DFT results

When RuF5 adsorbed on F-precovered (11.2 nm⁻²) Al-terminated RuAl(100) (1.07 nm² cell) is calculated with RPBE//rev-vdW-DF2 (remark: the same calculation in rev-vdW-DF2 missed its lab check on clean surfaces; the surface itself rearranges; the layer rearranges into a higher form than its reference, and a lower one may exist), the adsorbate binding energy (negative = attractive) is -2.86 eV. When one impact of a neutral 50 eV Ar atom on F/Si(100)-(2×1) (two F per dimer, one on each atom) (incident at 75° from the normal, on a line that passes 1.24 Å from F 1.5 Å above the top and 0.74 Å from F 1.5 Å above the top, slab at 0 K, at the moment of the greatest force on the projectile) is calculated with r²SCAN+rVV10 on r²SCAN geometries (remark: not checked against measurements; one trajectory, not a mean), the relative potential energy (reference: substrate at rest, projectile far from the surface) is 5.91 eV. When cleavage through a sheet of Zr on Rh sites in the (111) plane of cubic Rh [Fm-3m, no. 225] (4.0 Zr per nm² or 1 per 4 primitive cells of the plane, neutral cell, cut between atomic planes 2.19 Å apart, with Zr in the crystal before cleaving) is calculated with DFT-r2SCAN (remark: r2SCAN probably overstates the clean faces' magnetism), the Bader charge on Zr is 1.72 e, the shortest zirconium-rhodium distance is 2.687 Å and the elongation along the sheet normal is 0.16 Å. When the HCOOH/GaAs(110) adsorption system with a bare substrate (coverage 0.74 per nm², intact) is calculated with r²SCAN+rVV10, the surface deformation energy is 0.12 eV, the deformation energy of the adsorbate is 0.10 eV, the interaction energy between the deformed adsorbate and the deformed surface is -1.14 eV, the Ec^nl contribution to E_ads is -0.19 eV, the change in zero-point vibrational energy on adsorption is 0.03 eV and the highest harmonic ν̃ of the adsorbate is 3149 1/cm. When an ordered monolayer of the phosphonic acid C18H39O3P (R-PO(OH)2 → RPO3H* + ½ H2, R = octadecyl) on bare W(110) surface (4.72 molecules per nm², 1 per cell) is calculated with BEEF-vdW on rev-vdW-DF2 geometries (remark: not checked against measurements), the ΔE_rxn per molecule (vs uncoated surface + gas, negative if favourable) is -3.50 eV and the work function of the bare surface is 5.07 eV. When breakdown of SiH2CH3 already adsorbed on Si/Ti-terminated Ti5Si3(0001) into CH3* and SiH2* is calculated with harmonic transition-state theory on optB88-vdW//rev-vdW-DF2 (remark: the same calculation in rev-vdW-DF2 missed its lab check on barriers; the program warned about an electronic state), the log₁₀ of the forward rate constant kf (s⁻¹) at 200 °C is -1.1, the log₁₀ of the forward rate constant kf (s⁻¹) at 300 °C is 1.6, the log₁₀ of the forward rate constant kf (s⁻¹) at 400 °C is 3.4 and the log10 of the site-normalized backward rate constant in s⁻¹ at unit coverages, 300 °C is 0.4. We ran r²SCAN with HSE06 band edges on substitutional Rh on the Al site (Rh_{Al}) in Al5Y3O12 garnet (on the 16a site with 6 O neighbours at a mean 1.92 Å, in the growth that favours it most, with chemical potentials relative to the elements of -0.43 eV for Rh and -6.49 eV for Al) (remark: not checked against measurements) and found that its defect formation energy of the +2 charge state for EF at the valence band edge is -2.79 eV, its defect formation energy of the +1 charge state for EF at the valence band edge is -1.74 eV, its defect formation energy of the 0 charge state for EF at the valence band edge is 0.35 eV, its defect formation energy of the -1 charge state for EF at the valence band edge is 5.41 eV, its defect formation energy of the -2 charge state for EF at the valence band edge is 10.92 eV and its formation energy (EF = Eg/2) is 0.35 eV. We ran DFT-HSE06 on S substituting for N near the SiO2/GaN interfaces on both polar faces (3.9 Å into the GaN from interface 1, the Ga face, (0001), of GaN against SiO2) (remark: one site in one model; shallow levels aren't counted) and found that its equilibrium defect charge state across the full band gap of GaN is 1 e.